Task: estimate the DFT-PBEsol result for elemental bismuth-I (at 2 GPa).
Answer: dilatation ΔV/V -4.412 %

Q: What does DFT-PBEsol give for LiBGeO4 (I-4) (at 3 GPa)?
A: The dilatation ΔV/V is -2.976 %.

Q: What does DFT-PBEsol give for white tin (elemental tin) (at 3 GPa)?
A: The dilatation ΔV/V is -4.641 %.

Task: estimate the DFT-r2SCAN result for tetragonal CuKNa2O2 (I4mm) (at 4 GPa).
Answer: dilatation ΔV/V -10.07 %

Q: What does DFT-PBEsol give for tetragonal cadmium diarsenide (I4122) (at 1 GPa)?
A: The dilatation ΔV/V is -2.130 %.

Q: What does DFT-PBEsol give for magnesite (magnesium carbonate) (R-3c) (at 3 GPa)?
A: The dilatation ΔV/V is -2.548 %.

Q: What does DFT-PBEsol give for tetragonal N2Sr2Zn (I4/mmm) (at 20 GPa)?
A: The dilatation ΔV/V is -16.99 %.

Q: What does DFT-PBEsol give for hexagonal lanthanum oxysulphide (at 16 GPa)?
A: The dilatation ΔV/V is -10.86 %.

Q: What does DFT-PBEsol give for tetragonal iridium(IV) oxide (P42/mnm) (at 9 GPa)?
A: The dilatation ΔV/V is -2.837 %.

Q: What does DFT-PBEsol give for delafossite copper indium oxide (R-3m) (at 1.5 GPa)?
A: The dilatation ΔV/V is -1.269 %.

Q: What does DFT-PBEsol give for L11 CuPt (at 5 GPa)?
A: The dilatation ΔV/V is -2.051 %.

Task: estimate the DFT-PBEsol result for tetragonal sodium zinc antimonide (P4/nmm) (at 3 GPa).
Answer: dilatation ΔV/V -7.276 %

Q: What does DFT-PBEsol give for RuO2 (P42/mnm) (at 1.5 GPa)?
A: The dilatation ΔV/V is -0.529 %.

Task: estimate the DFT-PBEsol result for tetragonal AlGaSb2 (P-4m2) (at 4 GPa).
Answer: dilatation ΔV/V -6.303 %

Q: What does DFT-PBEsol give for OsO2 (P42/mnm) (at 15 GPa)?
A: The dilatation ΔV/V is -4.397 %.

Task: estimate the DFT-PBEsol result for rhombohedral AlAs2B (R3m) (at 15 GPa).
Answer: dilatation ΔV/V -12.20 %

Task: estimate the DFT-PBEsol result for delafossite copper aluminum dioxide (R-3m) (at 6 GPa).
Answer: dilatation ΔV/V -3.192 %

Task: estimate the DFT-PBEsol result for 2H-carborundum (P63mc) (at 5 GPa).
Answer: dilatation ΔV/V -2.129 %

Q: What does DFT-PBEsol give for Ca2PI (R-3m) (at 4 GPa)?
A: The dilatation ΔV/V is -8.621 %.

Task: estimate the DFT-PBEsol result for tetragonal InN2Sc (P4/mmm) (at 12 GPa).
Answer: dilatation ΔV/V -5.310 %

Task: estimate the PBE+D3(BJ) result for CdCl2-type cadmium dibromide (R-3m) (at 4 GPa).
Answer: dilatation ΔV/V -12.04 %

Q: What does DFT-PBEsol give for 4H-metallic silver (P63/mmc) (at 7.5 GPa)?
A: The dilatation ΔV/V is -5.314 %.

Task: estimate the DFT-PBEsol result for AlB2-type hafnium diboride (P6/mmm) (at 5 GPa).
Answer: dilatation ΔV/V -1.832 %

Q: What does DFT-PBEsol give for wurtzite cadmium(II) selenide (P63mc) (at 0.5 GPa)?
A: The dilatation ΔV/V is -0.929 %.

Q: What does DFT-PBEsol give for hcp zinc metal (at 4 GPa)?
A: The dilatation ΔV/V is -4.562 %.

Q: What does DFT-PBEsol give for rutile tin(IV) oxide (at 12 GPa)?
A: The dilatation ΔV/V is -5.421 %.

Task: estimate the DFT-PBEsol result for cooperite (platinous sulfide) (at 2.5 GPa).
Answer: dilatation ΔV/V -1.718 %

Q: What does DFT-PBEsol give for AlB2-type scandium diboride (at 10 GPa)?
A: The dilatation ΔV/V is -4.492 %.

Task: estimate the DFT-PBEsol result for rutile GeO2 (P42/mnm) (at 12 GPa).
Answer: dilatation ΔV/V -4.589 %

Task: estimate the DFT-PBEsol result for wurtzite gallium mononitride (at 9 GPa).
Answer: dilatation ΔV/V -4.193 %

Q: What does DFT-r2SCAN give for D022 vanadium trialuminide (at 3 GPa)?
A: The dilatation ΔV/V is -2.151 %.

Task: estimate the DFT-PBEsol result for wurtzite AlN (P63mc) (at 5 GPa).
Answer: dilatation ΔV/V -2.340 %